When Ga2VNb3C2 (P3m1) is calculated with HSE06, the density of states within about 0.4 eV of the Fermi level is 0.346 states/eV per atom. When Hf substituting for Np in NpN (Fm-3m) (1 in 16) is calculated with BEEF-vdW, the density of states within about 0.4 eV of the Fermi level is 1.815 states/eV per atom, the spin polarisation near the Fermi level is 68.39 %, the net spin moment of the cell is 47.33 μB and the largest spin moment on one atom is 3.226 μB. When Cu4NaSeS3 (P3m1) is calculated with PBEsol, the density of states within about 0.4 eV of the Fermi level is 0.265 states/eV per atom. When substitutional oxygen on the nitrogen site (O_N) in Sr2N2I (C2/c) (1 out of 12) is calculated with r2SCAN-L, the density of states within about 0.4 eV of the Fermi level is 0.388 states/eV per atom. When substitutional lutetium on the scandium site (Lu_Sc) in Co4ScSb2 (P42/mnm) (1 out of 4) is calculated with PBEsol, the density of states within about 0.4 eV of the Fermi level is 1.201 states/eV per atom, the spin polarisation near the Fermi level is -21.53 %, the net spin moment of the cell is 11.57 μB and the largest spin moment on one atom is 0.767 μB. When InMg7 (Fm-3m) is calculated with HSE06 (remark: doubtful), the density of states within about 0.4 eV of the Fermi level is 0.360 states/eV per atom. We ran TM on Sc6Si2Te3Se (P-1) and found that its density of states within about 0.4 eV of the Fermi level is 0.370 states/eV per atom. We ran optB88-vdW on substitutional bismuth on the sulfur site (Bi_S) (site 2 of 3) in VMoS3Se (Pmm2) (1 out of 12) and found that its density of states within about 0.4 eV of the Fermi level is 0.541 states/eV per atom. When substitutional tantalum on the hafnium site (Ta_Hf) in hafnium(IV) telluride (HfTe2) (P-3m1) (25% Ta-doped, under -2.4% (0001) epitaxial strain) is calculated with r2SCAN+rVV10, the density of states within about 0.4 eV of the Fermi level is 0.343 states/eV per atom. We ran vdW-DF-cx on substitutional palladium on the nickel site (Pd_Ni) in NiNa2H4 (I4/mmm) (1 out of 9) and found that its density of states within about 0.4 eV of the Fermi level is 0.152 states/eV per atom. When substitutional platinum on the nickel site (Pt_Ni) in ZnCuNiSr (R3m) (1 out of 8) is calculated with r2SCAN, the density of states within about 0.4 eV of the Fermi level is 0.462 states/eV per atom. When InPt2Ca2 (C2/c) is calculated with r2SCAN, the density of states within about 0.4 eV of the Fermi level is 0.355 states/eV per atom.